Computed values

Formula  Symmetry  Case  Theory  Remark  Result
m-hafnium dioxide  -  Fᵢ-N_O associate  r²SCAN  N_O–F_i can rearrange into a lower defect; F_i can rearrange into a lower defect  Eb (N_O⁻ + Fᵢ⁻ ⇌ (N_O-Fᵢ)²⁻, positive if bound) -0.12 eV
corundum (aluminium oxide)  -  F_O-C_Al associate  HSE  C_Al–F_O can rearrange into a lower defect  Eb (p-type limit, EF = Ev, positive if bound) -0.07 eV; Eb (EF = Ev + Eg/2, positive if bound) 0.56 eV; Eb (neutral pair from neutral constituents, positive if bound) 4.25 eV
ordered Hf₀.₅Zr₀.₅O₂  Pc  Si_Hf-La_Hf associate, an ordered alloy  PBE0  the host may rearrange around La_Hf–Si_Hf(+1)  Eb (La_Hf⁰ + Si_Hf⁺ ⇌ (La_Hf-Si_Hf)⁺, positive if bound) 0.58 eV
quartz (silicon(IV) oxide)  P3₂21  V_O-F_O associate  PBE0  the host may rearrange around F_O(0)  Eb (F_O⁰ + V_O⁰ ⇌ (F_O-V_O)⁰, positive if bound) 0.67 eV
beta-gallia  C2/m  Zr_Ga-F_O associate  HSE  -  Eb (Fermi level at the host's own trapped hole's level, positive if bound) -0.60 eV; Eb (EF = Ev + Eg/2, positive if bound) -0.60 eV; Eb (n-type limit, EF = Ec, positive if bound) -0.60 eV; Eb (neutral pair from neutral constituents, positive if bound) -0.60 eV
indium gallium zinc oxide  P2/m  V_Ga-Sn_In associate, an ordered alloy  HSE  Sn_In–v_Ga(+3) can rearrange into a lower defect; the host may rearrange around Sn_In–v_Ga(+3); the host may rearrange around v_Ga(0); v_Ga can rearrange into a lower defect  Eb (p-type limit, EF = Ev, positive if bound) 0.82 eV
wurtzite gallium mononitride  -  S_N-Ge_Ga associate  r²SCAN  -  Eb (Ge_Ga⁺ + S_N⁺ ⇌ (Ge_Ga-S_N)²⁺, positive if bound) -0.74 eV
2H-aluminium nitride  -  Sc_Al-Ge_Al associate  HSE  -  Eb (Ge_Al⁺ + Sc_Al⁰ ⇌ (Ge_Al-Sc_Al)⁺, positive if bound) 0.01 eV; Eb (Ge_Al⁻ + Sc_Al⁰ ⇌ (Ge_Al-Sc_Al)⁻, positive if bound) 0.32 eV
monoclinic zirconium oxide  P2₁/c  Ga_Zr-C_O associate  PBE0  the host may rearrange around C_O–Ga_Zr(+5); C_O–Ga_Zr(+5) may not be converged; C_O(+6) may not be converged  Eb (C_O⁶⁺ + Ga_Zr⁻ ⇌ (C_O-Ga_Zr)⁵⁺, positive if bound) 2.54 eV
β-carborundum  -  O_C-Al_Si associate  r²SCAN  -  Eb (Al_Si⁻ + O_C²⁺ ⇌ (Al_Si-O_C)⁺, positive if bound) 1.78 eV
β-trisilicon tetranitride  -  Ge_Si-Al_Si associate  HSE  -  Eb (Al_Si⁰ + Ge_Si⁰ ⇌ (Al_Si-Ge_Si)⁰, positive if bound) -0.06 eV; Eb (Al_Si⁻ + Ge_Si⁰ ⇌ (Al_Si-Ge_Si)⁻, positive if bound) -0.05 eV